Calculated properties

With LAK + Landauer transport, we obtain for interstitial C solute atom at the Σ27 asymmetric grain boundary of bcc Mo, (1 $\bar{4}$ 1)/($\bar{1}$1 $\bar{4}$ 5), 35.4° (MLIP stability rank 7/67 (rank 1 most stable), solute coverage 0.79 atoms/nm²) (remark: the same calculation in r2SCAN missed its lab check on pure metals' clean boundaries) an excess specific resistance relative to the clean boundary of 0.048 fΩ m², an area-specific resistance of 1.04 fΩ m², a mean electron reflectance with the (1 $\bar{4}$ 1) grain as the incident side of 55.5 %, a mean electron reflectance with the ($\bar{1}$1 $\bar{4}$ 5) grain as the incident side of 54.7 % and a Landauer conductance per unit cross-sectional area of 0.5276 ×10¹⁵ S/m².
With LAK + Landauer transport, we obtain for Mo at the symmetric tilt GB in hcp Ru with boundary plane (10$\bar{1}$3) and tilt axis [1$\bar{2}$10] (dopant on Ru site, 2.25 dopant atoms/nm²) (remark: the same calculation in r2SCAN missed its lab check on pure metals' clean boundaries; may not be converged) an excess specific resistance relative to the clean boundary of 0.052 fΩ m², an area-specific resistance of 0.370 fΩ m², a mean electron reflection probability of 39.5 % and a Landauer conductance per unit cross-sectional area of 1.067 ×10¹⁵ S/m².